## layered hexagonal (held flat) Al0.83Sc0.17N with Y on 12.5% of the cation sites, stress-free, one quasi-random Al34Sc8Y6N48 cell
r²SCAN+rVV10 results
cell volume normalized per cation site: 22.41 Å³
c/a ratio: 1.263

## polar orthorhombic (Pca21) Hf0.5Zr0.5O2 with Cr on 6.25% of the cation sites and compensating vacancies on 1.56% of the O sites, stress-free, one quasi-random Hf15Zr15Cr2O63 cell, lowest unconstrained path found for polarization reversal in 32 formula units
r²SCAN+rVV10 results
remark: the saddle is unconfirmed
volume per cation site at the transition state: 33.37 Å³
calculated band gap (at the transition state): 1.79 eV

## wurtzite-type GaN with scandium substituted on 33.3% of the cation sites, (0001) film, -2% biaxial strain, Ga32Sc16N48 SQS cell, homogeneous polarization switching via the h-BN-like structure
r²SCAN+rVV10 results
volume per cation site at the transition state: 22.88 Å³
c/a (TS): 1.564
calculated band gap (at the transition state): 2.72 eV

## silicon-doped tetragonal-phase HfO2 (P42/nmc), doping level 6.25% of cation sites, on a (001) polar-phase template at +2% epitaxial strain, in its own energetically favored orientation, one Hf30Si2O64 quasirandom configuration
r²SCAN+rVV10 results
remark: the tetragonal cell is distorted, and is tetragonal only on average
cell volume normalized per cation site: 33.96 Å³
mean of the two in-plane normal stresses (positive in tension): 4.9 GPa

## wurtzite AlN with substitutional Mg (8.33% of cations) and substitutional O (8.33% of anions), fully relaxed, single Al44Mg4N44O4 SQS
r²SCAN+rVV10 results
cell volume normalized per cation site: 20.98 Å³
c/a ratio: 1.597
average internal parameter u: 0.3828

## planar-constrained hexagonal h-GaN with 16.7% of the cations replaced by B, pinned to the wurtzite polymorph's (0001) surface mesh, biaxial in-plane strain of +3%, cation disorder from a single Ga40B8N48 SQS
r²SCAN+rVV10 results
cell volume normalized per cation site: 21.78 Å³
c/a ratio: 1.591
mean of the two in-plane normal stresses (positive in tension): 3.9 GPa

## wurtzite GaN with 12.5% Li and 25% Ti on the cation sublattice, fully relaxed, single Ga30Ti12Li6N48 SQS
r²SCAN+rVV10 results
cell volume normalized per cation site: 23.01 Å³
c/a ratio: 1.576
average internal parameter u: 0.3864

## polar orthorhombic (Pca21) HfO2 with Ca on 3.12% of the cation sites and compensating vacancies on 1.56% of the O sites, clamped to the polar phase's (001) plane at 0% biaxial strain, in its own lowest orientation, one quasi-random Hf31CaO63 cell
r²SCAN+rVV10 results
cell volume normalized per cation site: 33.28 Å³
mean of the two in-plane normal stresses (positive in tension): 0.0 GPa